DFT results

transition-state theory on optB88-vdW//r2SCAN+rVV10 (no better than guessing on published processes) run on bare Mo(110) versus amorphous Si3N4 with 4.3 NH2 and 4.3 NH per nm², initial uptake of MoF6 with no inhibitor, precursor supplied at 10 Pa (remark: r2SCAN+rVV10 missed its lab check on sticking probabilities; first steps on ideal surfaces, not a film's selectivity; one patch of a glass that a learned potential made; the slab has a lower form; this approach missed its lab check on selectivity; uptake on Mo(110) may be too high) finished: log10(R_Mo(110)/R_Si3N4) for uptake at 250 °C = 0.5, log10(R_Mo(110)/R_Si3N4) for uptake at 400 °C = 1.8